First-principles data

## Y-Pd-Al compound Y3PdAl5 (P-62m), (10-10) surface plane, 18.1-Å-thick slab
HSE06 results
remark: doubtful: it includes the strain energy of another functional's geometry
surface energy σ: 1.5 J m⁻²

## La-Ir-In compound LaIrIn4 (Pmma), (0 0 1) surface plane, 14.9-Å-thick slab
PBEsol results
surface energy σ: 1.0 J m⁻²

## manganese hexafluorotitanate (MnTiF6) (Fm-3m), (0 0 1) surface plane, 7.9-Å-thick slab
MACE-MPA-0 (machine-learned potential) results
surface energy σ: 0.3 J m⁻²

## KHBr2 (P6_3/mmc), (11-20) surface plane, 5.1-Å-thick slab
MACE-MPA-0+D3(BJ) (machine-learned potential) results
remark: doubtful
surface energy σ: 0.2 J m⁻²

## W-Cr compound W7Cr6 (R-3m), (10-11) surface plane, 12.4-Å-thick slab
HSE06 results
remark: doubtful: it includes the strain energy of another functional's geometry
surface energy σ: 3.5 J m⁻²

## titanium aluminum nitride (TiAl3N4) (I4/mmm), (1 0 0) surface plane, 10.3-Å-thick slab
HSE06 results
remark: doubtful: it includes the strain energy of another functional's geometry
surface energy σ: 1.5 J m⁻²

## scandium nickel aluminum silicide (Sc3NiAl3Si2) (P-62m), (10-10) surface plane, 11.3-Å-thick slab
HSE06 results
remark: doubtful: it includes the strain energy of another functional's geometry
surface energy σ: 1.4 J m⁻²

## Y2Cu2O5 (C2/m), (010) surface, 3.9 Å film
r2SCAN+rVV10+SOC results
surface energy σ: 1.5 J m⁻²

## Mn-Fe compound Mn5Fe2 (C2/c), (0 0 1) surface plane, 15.6-Å-thick slab
PET-OMat-S (machine-learned potential) results
surface energy σ: 3.0 J m⁻²

## TiWCr2N2 (P4mm), (110) surface, 6.2 Å film
PBEsol results
surface energy σ: 2.3 J m⁻²

## hafnium palladium copper silicide (HfPdCuSi2) (I-4m2), (1 0 0) surface plane, 7.5-Å-thick slab
HSE12s results
remark: doubtful: it includes the strain energy of another functional's geometry
surface energy σ: 2.1 J m⁻²

## Ru-Co-Ni compound Ru3Co2Ni2 (Cm), (0 1 0) surface plane, 5.1-Å-thick slab
MACE-MPA-0 (machine-learned potential) results
surface energy σ: 2.6 J m⁻²